Simulation summary

Crystal, Space group, Functional, Total-energy difference E − E_Pm-3m [meV per atom]
TaKO3, R-3, DFT-r2SCAN, 49.22